{"compound": "cubic Y₂O₃", "system": "substitutional magnesium impurity at the yttrium site, substitutional on Wyckoff letter d (multiplicity 24), surrounded by 6 oxygen atoms averaging 2.28 Å away", "method": "HSE06", "nearest-neighbor Mg-O distance (charge state +3) [angstrom]": 2.02, "Mg dopant offset from the lattice site at q = +3 [angstrom]": 0.47, "nearest-neighbor Mg-O distance (charge state +2) [angstrom]": 2.02, "Mg dopant offset from the lattice site at q = +2 [angstrom]": 0.51, "nearest-neighbor Mg-O distance (charge state +1) [angstrom]": 2.12, "Mg dopant offset from the lattice site at q = +1 [angstrom]": 0.27}